Calculated properties

We ran r2SCAN on Ag5Sr2Li5 (Pmmm) and found that its imaginary part of the dielectric constant due to interband transitions at 3 eV is 1.9 and its imaginary part of the dielectric constant due to interband transitions at 5 eV is 2.7.
When PtCoTi3 (P2_1/m) is calculated with r2SCAN, the Fermi-level DOS including spin-orbit effects is 0.67 per eV per atom and the cohesive energy including spin-orbit coupling is 5.27 eV/atom.